First-principles data

clean silicon (001) 2×1 surface under an equibiaxial in-plane strain of −3.0%, reaction SiH3CH3(g) → SiH2CH3* + H* (dissociative adsorption) at the two atoms of one dimer (bare Si and bare Si), periodic surface cell, 2.22 nm²; transition-state theory on rev-vdW-DF2//r²SCAN+rVV10 (remark: r2SCAN+rVV10 missed its lab check on barriers); common logarithm of the rate constant in s⁻¹ for the adsorbed reactant to cross the barrier at 800 °C: 10.6; common logarithm of the rate constant in s⁻¹ for the adsorbed reactant to cross the barrier at 1000 °C: 10.8